monoclinic hafnium oxide (P21/c), defect pair of Nb replacing Hf and F replacing O, charge 0, spin 1, on the O site with 3 Hf at a mean 2.08 Å, about C1 symmetry, nucleus: Hf with 7 O at 2.05 to 2.26 Å, 3.35 Å from the atom with the most spin by PBEsol on HSE06 geometries (remark: hardly checked against measurements for such a metal; the isotropic part lacks core polarization) => A_iso(¹⁷⁷Hf) 9.77 MHz, dipolar ¹⁷⁷Hf hyperfine coupling constant T (A∥ = a_iso + 2T) -0.18 MHz
Si (silicon), defect pair of a substitutional Te dopant and a substitutional Te dopant, charge +1, spin 1/2, about C3v symmetry, nucleus: Si with 4 Si at 2.35 to 2.36 Å, 4.49 Å from the atom with the most spin, mean of 3 alike by hybrid DFT (HSE06) (remark: probably depends on the cell's size) => Voronoi spin population of the atom 0.004 electrons, s-projected spin magnetization within the atom's PAW sphere 0.002 electrons
F-43m GaSb host with germanium incorporated at 3.12% of the antimony lattice positions (5.5×10²⁰ cm⁻³), ordered doping with neutral centers, lattice parameters constrained to undoped r2SCAN+rVV10 values, excluding spin-orbit coupling by DFT (r2SCAN) (remark: the same calculation in HSE06 missed its lab check) => absorption-edge blueshift of the pristine host in the rigid-band approximation (RBA) at equivalent hole doping 0.487 eV, rigid-band m*_opt of the dopant-free host at matched hole concentration 0.320 m₀, unscreened plasma energy E_p for an equal density of holes in the frozen band structure of the undoped crystal 1.54 eV
HfO2 (Pca2₁) doped with Sn at 6.25% of the cation sublattice, film constrained in plane to the (111) net of the polar phase, biaxially strained by 0%, own lowest-energy orientation, alloy modeled by one Hf30Sn2O64 SQS by HSE06 on r²SCAN+rVV10 geometries (remark: not checked against measurements) => offset of the highest occupied level from that of the polar Pca2_1 film, aligned at the anions 0.00 eV, conduction band edge relative to that of the polar Pca21 film, with levels aligned at the anions 0.00 eV
TS1 for H3O⁺ acid hydrolysis of the Ge-O bond in Ge(OGeH3)(OH)2-OGeH3, a GeO2 cluster model, in water, 3 further explicit waters, etchant at 1 mol/L, associative path; at this point: Ge-O forms and H transfer by B3LYP-D4/C-PCM => d(Ge–O) for the bond to the leaving group 1.858 angstrom, magnitude of the imaginary wavenumber 506 1/cm, Ge-O distance (forming bond) 2.316 angstrom, attack angle relative to the bond to the leaving group 174 deg
Ti5Si3 (pentatitanium trisilicide) (P63/mcm), vacancy-assisted Mg migration, Ti sublattice, paired with V_Ti, rich limits at the elemental references or the onset of spontaneous vacancy formation, other compounds not considered by PBEsol on r²SCAN geometries (remark: the same calculation in r2SCAN missed its lab check; a structure wasn't relaxed in its final electronic state; diffusion in real samples may be far faster) => Q with thermal equilibrium vacancies (Ti-rich limit) 5.65 eV, Q with thermal equilibrium vacancies (Si-rich limit) 4.31 eV
H elimination from adsorbed SiH4 to adsorbed SiH3 on Si-terminated PtSi(011) (lattice axes b < a < c) carrying 10.1 F/nm², in-plane cell area 1.58 nm² by harmonic transition-state theory on rev-vdW-DF2 (remark: this method missed its lab check on clean surfaces' barriers; the layer has a lower arrangement that the search missed; the surface itself rearranges; counts from the reactant's rearranged layer; the top may be too high, as its layer is in a higher form than the reactant's; may include a further rebuilding of the surface; the barrier may be too low, as DFT didn't follow the whole path) => log10(reaction probability per collision from the gas) at 300 °C, site blocking by the layer ignored -9.6
MgO with a hydroxylated (111) face carrying bridging OH at an areal density of 13.1 nm⁻², C atom (in C5H5MgO3; bonded to H, O and 2 C; one of 2 alike) of the adsorbed product of the step O-Mg(C5H5)* + O3 → O-Mg(C5H5O3)* (earlier: MgCp2 binds at O-H and loses Cp as CpH), surface coverage 1.09 nm⁻² by HSE06 ΔSCF on r²SCAN+rVV10 geometries (remark: not checked against measurements; the product may have lower forms) => ΔBE(C 1s) vs. C bonded to H, 2 C and Mg in MgCp2(g) -0.55 eV
pristine Ta(110), ordered monolayer of the phosphonic acid C6H7O3P (R-PO(OH)2 → RPO3* + H2, R = phenyl), grafting density 5.21 molecules/nm², 2 per simulation cell by BEEF-vdW on rev-vdW-DF2 geometries (remark: this kind of calculation missed its lab check; such changes were mostly too negative) => WF shift vs. uncoated substrate -2.87 eV
gaseous AlH(OiPr), name: hydrido(isopropoxo)aluminium by binary-encounter-Bethe (BEB) theory on G0W0 levels//ωB97X-D3(BJ) (remark: not checked against measurements) => position of the maximum in the electron ionisation cross-section 70 eV
amorphous In-Ga-Zn oxide (In:Ga:Zn = 4:1:1), Ga atom (bonded to 5 O at 1.83 to 2.08 Å), defect-free, quenched sample 5 by LAK on r²SCAN geometries (remark: such values missed their lab check; a learned potential made the glass) => C_Q(⁷¹Ga) 15.7 MHz
zinc-blende CdTe (F-43m), Sb on Cd's site, net spin 0 μB at charge +1 and 1 μB at charge 0 by DD-r²SCAN (remark: from an extrapolated curve; such values missed their lab check) => energy released on relaxing charge state 0 from the equilibrium geometry of charge state +1 to its own 0.78 eV
alpha-quartz SiO2 (P3221), Ge on Si's site next to interstitial Na, net spin 1 μB at charge 0 and 0 μB at charge -1, in a metastable form at charge -1 by DFT (r2SCAN) (remark: one charge is never the lowest (negative U); this method missed its lab check) => E(0/-) - E_VBM 4.55 eV, E_CBM - E(0/-) 2.06 eV
a-In–Ga–Zn–O with cation ratio In:Ga:Zn = 3:2:1, In atom (bonded to 5 O at 2.09 to 2.21 Å), quenched sample no. 8, free of defects by LAK on r²SCAN geometries (remark: such values missed their lab check, which had only other elements; a learned potential made the glass) => ¹¹⁵In C_Q -129 MHz
amorphous InGaZnO4 quenched at 3 K/ps, Ga atom (bonded to 4 O; 3.79 Å from the defect) at an O vacancy with one H 3.6 Å away (charge -1; as H on metal; the missing O was bonded to 2 In and 1 Zn; the metals nearest to the vacant site are Zn at 1.4 Å, Ga at 1.5 Å, In at 2.4 Å, Zn at 2.9 Å and Zn at 3.5 Å) by HSE06 on r²SCAN geometries (remark: such values missed their lab check; a learned potential made the glass; metals trap two of the electrons, and in HSE06 such forms are almost never as stable as charge +1) => C_Q(⁷¹Ga) 12.9 MHz
a-In2O3, O atom (bonded to 4 In; 2.70 Å from the defect) at an O vacancy holding one H (charge +1; as H on metal; the missing O was bonded to 4 In; nearest metals In at 1.9 Å, In at 2.2 Å, In at 2.2 Å, In at 2.7 Å and In at 3.4 Å) by LAK on r²SCAN geometries (remark: such values missed their lab check; a learned potential made the glass) => nuclear quadrupole coupling constant C_Q of ¹⁷O 3.77 MHz
beta-gallium oxide (C2/m), defect pair of Zn replacing Ga and Si replacing Ga, charge +1, spin 1/2, on the Ga site with 4 O at a mean 1.84 Å and the Ga site with 4 O at a mean 1.84 Å, about C1 symmetry, nucleus: Ga with 4 O at 1.82 to 1.87 Å, 3.25 Å from the atom with the most spin by r²SCAN on HSE06 geometries (remark: the sign means little, as η is near 1) => ⁶⁹Ga nuclear quadrupole coupling eQV_zz/h 19.0 MHz
InP (indium phosphide), Pt replacing In, lowest formation energy configuration for each q by hybrid DFT (HSE06) (remark: the spin is unsure) => E(+/0) - E_VBM 0.28 eV, pressure coefficient of the energy separation from the VBM up to the (+1/0) level -3 meV/GPa, linear pressure coefficient of E_CBM − ε(+1/0) 92 meV/GPa
zinc-blende SiGe, defect pair of a Si monovacancy and P replacing Ge, ordered alloy phase, net charge +1, trigonal (C3v) defect symmetry by PBEsol at r²SCAN's lattice => average distance between the defect P and its 3 neighbouring Si atoms in a supercell of 64 lattice sites sampled at a single k-point 2.319 angstrom
gallium zinc oxide (amorphous, 5 Ga per 1 Zn), Ga atom (bonded to 4 O at 1.81 to 1.89 Å), quenched sample no. 4, free of defects by r²SCAN with semicore states (remark: such values missed their lab check; a learned potential made the glass) => C_Q(⁷¹Ga) -19.5 MHz
carbon interstitial close to the SiO2/Si3N4 interface, 1.3 Å into the amorphous SiO2 from interface 2, bonded to 1 N + 1 O + 1 Si at charge +2, bonded to 1 O + 2 Si at charge -2 by TASK (remark: one site in one model; the same calculation in HSE06 missed its lab check) => -1/-2 trap level above the valence band edge of amorphous Si3N4 3.34 eV
HfZrO4 (HZO) (Pc), defect pair of H at an interstitial site and Al replacing Hf, polar orthorhombic phase, Hf and Zr in alternate (001) planes, charge -1, spin 1/2, about C1 symmetry, nucleus: O with 2 Hf at 2.13 to 2.26 Å and 2 Zr at 2.15 to 2.21 Å, 2.21 Å from the atom with the most spin by hybrid DFT (HSE06) (remark: this charge is never the stable one) => isotropic ¹⁷O hyperfine constant A_iso -6.58 MHz, ¹⁷O dipolar hyperfine coupling T (A∥ = a_iso + 2T) -5.17 MHz, Voronoi spin population of the atom 0.064 electrons, s-projected spin magnetization within the atom's PAW sphere 0.001 electrons, p-orbital spin population in the atom's PAW sphere 0.016 electrons
an extra N atom in amorphous W36Si14N50, in one cell, at the most stable site, with nearby atoms Si 1.69, Si 1.74, W 2.15, W 2.30 Å away by DFT (r2SCAN) (remark: a learned potential made the glass) => vibrational frequency ν_min of N (lowest of 3 modes, fixed host) 430 1/cm, second-highest of the three vibrational frequencies of N in the frozen host 634 1/cm, highest of the three normal-mode frequencies of nitrogen in a rigid host 977 1/cm
H-precovered 4H-SiC(0001) surface with bilayer steps, bare only where the reaction needs open sites, reaction H(g) + SiH2Cl* → SiH2* + HCl(g) (abstraction by a radical) at a surface C atom at a step's edge, neighbouring C atom carrying H, lateral cell area 2.62 nm² by r²SCAN+rVV10 => transition-state interatomic distance of the H–Cl bond made in the reaction 1.56 angstrom, R(Si-Cl) in the transition-state geometry, bond broken 2.31 angstrom, lower bound on the imaginary mode frequency at the first-order saddle point 469 1/cm